First-principles data

## Pd2SiGe2 [Cm]
PBEsol results
lowest optical phonon at the zone centre (negative if imaginary): 48.10 cm⁻¹

## Al$_{2}$NaS$_{3}$I [Cm], at the lattice parameters of AgAl$_{2}$S$_{3}$I
RS-DDH results
calculated smallest direct gap: 4.060 eV

## alpha-Mg$_{2}$C$_{3}$, strained +6.75% in shear between [001] and [010]
r²SCAN results
static dielectric constant: 10.3

## Ga$_{2}$Te$_{5}$ [I4/m], uniaxial strain ∥ [001]: +1.2%
r²SCAN results
lattice constant a: 8.127 Å
lattice constant c: 7.002 Å
density: 5.583 g/cm³
mean distance to the nearest neighbour: 2.711 Å
shortest distance from Te to its first shell of neighbours: 2.657 Å
longest distance from Te to its first shell of neighbours: 3.040 Å
experiment: unstrained Ga2Te5 (tetragonal, I4/m): a = 7.913, c = 6.848 Å, density 5.85 g/cm³